rhombohedral VAgCl6 in #148 by r2SCAN shifted to the HSE06 gap => long-wavelength refractive index 3.10, ε_∞ 9.63, index of refraction n for 589 nm light 2.09, long-wavelength refractive-index anisotropy 0.164, birefringence at a wavelength of 589 nm 0.511, threshold energy for direct absorption of 1 per micrometer 1.29 eV
monoclinic SnPd8Sb2 in #12 by DFT-r2SCAN => average QTAIM atomic volume of Pd 16.7 Å3, average QTAIM atomic volume of Sn 16.1 Å3, average QTAIM atomic volume of Sb 17.4 Å3
CaY2Cu9 in R-3m by DFT-r2SCAN => V_zz(Ca) 2.72 ×10²¹ V/m², EFG asymmetry (Ca) 0.00, Ca quadrupolar coupling constant C_Q (absolute value) 2.68 MHz, highest zero-field quadrupole resonance frequency of the Ca nuclei 0.575 MHz, V_zz(Y) -0.09 ×10²¹ V/m², EFG asymmetry (Y) 0.00
orthorhombic RhZrMg in #62 by DFT-r2SCAN => abs. cross section per particle volume (small sphere in water, 400–700 nm) 16 μm²/μm³, abs. cross section per particle volume (small sphere in water, 700–1350 nm) 5.8 μm²/μm³
monoclinic Sr4PBr5 in #12 by r2SCAN+rVV10 => m_h* (∥ b) 0.47 mₑ, c-axis hole effective mass 3.9 mₑ
tetragonal AuK2 in #140 by DFT-r2SCAN => density of states at the Fermi level 0.41 per eV per atom
monoclinic WTa2SeS5 in #8 by r2SCAN+rVV10 => V_zz(Se) 7.81 ×10²¹ V/m², EFG asymmetry (Se) 0.94
orthorhombic Pd2Y3Ge3 in #63 by DFT-r2SCAN => real permittivity ε′ at 633 nm 3.0, imaginary part of the dielectric function at 633 nm 16
monoclinic RhNi2Ti3 in #10 by DFT-r2SCAN => reflectance trough wavelength 530 nm, reflectivity at the bottom of the spectral dip 45 %
Ru6Al5As in Immm, 99Ru Mössbauer spectrum by DFT-r2SCAN => average isomer shift relative to Ru metal -0.46 mm/s
orthorhombic SrBaOTe in #63 by r2SCAN+rVV10 shifted to the HSE06 gap => refractive index n along [100] at λ = 589 nm 2.30, n (E ∥ b, λ = 589 nm) 2.25, refractive index n_c at 589 nm 2.31
orthorhombic SrLi2PH in #63 by DFT-r2SCAN => formation energy -0.87 eV/atom
tetragonal AgCuTi4 in #123 by DFT-r2SCAN => plasma frequency ω_p 3.04 eV, v_F,rms 3.16 ×10⁵ m/s, ρλ 18.3 ×10⁻¹⁶ Ω m², ω_p,min 2.71 eV, maximum plasma energy ħω_p 3.19 eV, ρ × λ (best axis) 16.2 ×10⁻¹⁶ Ω m²
monoclinic Hf2CrK2Se6 in #12 by r2SCAN+rVV10 => V_zz(K) -1.98 ×10²¹ V/m², EFG asymmetry (K) 0.08, K quadrupolar coupling constant C_Q (absolute value) 2.89 MHz, highest zero-field quadrupole resonance frequency of the K nuclei 1.44 MHz, V_zz(Cr) 7.01 ×10²¹ V/m², EFG asymmetry (Cr) 0.26
SrRh2PdGa4 in R-3m by DFT-r2SCAN => n(Ga 4p) per atom summed over filled states 2.2, mean energy of the filled gallium 4p states measured from the Fermi level -3.35 eV
tetragonal Ir2Ti2Mg in #127 by DFT-r2SCAN => n(Ti 3d) per atom summed over filled states 2.9, mean energy of the filled titanium 3d states measured from the Fermi level -2.47 eV, n(Ir 5d) per atom summed over filled states 8.1, mean energy of the filled iridium 5d states measured from the Fermi level -3.27 eV
hexagonal Na11K in #191 by DFT-r2SCAN => formation energy 0.01 eV/atom
Ni3Pd2Se8 in C2/m by DFT-r2SCAN => reflectivity at 450 nm 55 %, reflectivity at 550 nm 57 %, reflectivity at 633 nm 56 %, reflectivity at 650 nm 57 %
monoclinic V2Zn4O9 in #4 by DFT-r2SCAN => C11 156 GPa, C12 82.4 GPa, C13 92.6 GPa, C22 155 GPa, C23 87.6 GPa, C33 180 GPa
KF·4H2O in P21/c by r2SCAN+rVV10 => C11 33.7 GPa, C12 16.7 GPa, C13 17.5 GPa, C22 31.5 GPa, C23 18.0 GPa, C33 35.5 GPa
orthorhombic AlV4C2 in #63 by DFT-r2SCAN => nearest-neighbour bond length d(V–C) 2.00 Å, nearest-neighbour bond length d(V–Al) 2.51 Å
monoclinic RhMo2Ti8 in #12 by DFT-r2SCAN => width of the hyperbolic region 0.00 eV, ⟨ε_2^inter⟩ (800–2500 nm) 49
RbKThBr6 in P-31c by DFT-HSE06 => calculated VBM–CBM gap 5.68 eV
Sr2PaScBi4 in P2/m by r2SCAN+rVV10 shifted to the HSE06 gap => long-wavelength refractive index 4.21, ε_∞ 17.7, index of refraction n for 589 nm light 3.27, long-wavelength refractive-index anisotropy 0.556, birefringence at a wavelength of 589 nm 0.676, threshold energy for direct absorption of 1 per micrometer 0.61 eV